InGaZnO4 in the amorphous phase, Ga atom (bonded to 4 O; to 5 O without the defect; 3.98 Å from the defect) at an O vacancy holding two H (charge 0; as two H on metals; the missing O was bonded to 3 In and 1 Zn; nearest metals In at 1.8 Å, Zn at 2.0 Å, In at 2.2 Å, In at 2.6 Å and Ga at 3.5 Å); DFT-r2SCAN (remark: such values missed their lab check; a learned potential made the glass; includes a lasting rearrangement of the glass; the sign means little, as η is near 1); quadrupole interaction constant C_Q of the ⁷¹Ga nucleus -19.7 MHz; quadrupolar asymmetry parameter ηQ 0.90